DFT results

Be2SnSiAs4 (space group I-4), +1.6% biaxial strain in the (110) plane, other dimensions held | HISS (remark: without LO-TO splitting) | highest phonon wavenumber at q = 0 (without LO–TO splitting) 536 cm-1
zirconium oxide (ZrO₂) (space group #61) | GGA-PBEsol | ε(0) 22.6 [measured: ZrO2 (phase not stated): static permittivity = 25]
BaAlGaO₄ (space group #1) | r²SCAN | isotropic shear modulus μ (Hill approximation) 38.67 GPa | E_VRH 100.4 GPa | highest zone-center phonon frequency of the computed cell 885.4 cm-1 | νH 0.298 | longitudinal wave speed cL in a polycrystal 5.412 km/s | transverse sound velocity vt of the polycrystalline aggregate 2.903 km/s
Fr2MnI5Cl (space group I4mm) | PBEsol+U | magnetization M 0.34 Bohr magnetons per atom
zinc-blende beryllium telluride, [110]–[001] shear strain: +0.75% | LDA | calculated lowest direct bandgap 3.505 eV [measured: unstrained BeTe (F-43m): smallest direct gap = 4.2 eV]
SnGe₂SiO₈ (space group #71) | GGA-PBEsol | frequency of the lowest Γ-point optical mode (negative values denote imaginary frequencies) 100.7 cm-1 | orientationally averaged electronic relative permittivity εr,∞ 4.268 | directionally averaged long-wavelength refractive index 2.066
NbRhAl₂ (space group #123) | HSE06 (remark: doubtful) | mean Fermi velocity ⟨vF⟩ 7.118 10⁵ m/s
Ga5P2As2Sb (space group Imm2) | mTASK | directional harmonic mean hole mass ⟨1/mh*⟩⁻¹ 0.250 m0
Ag₂ZnSiTe₄ (space group #82) | MS0 | atomic volume 29.3 Å^3/atom
Ba3SSe2 (space group Immm) | r²SCAN | atomic volume 35.5 Å^3/atom
Mg3BN3 (space group P4/mmm), at 8 GPa | r²SCAN (remark: without LO-TO splitting) | highest phonon wavenumber at q = 0 (without LO–TO splitting) 1821 cm-1
tungsten trisulphide (WS₃) (space group #191) | HSE12s+SOC | calculated band gap 0.00 eV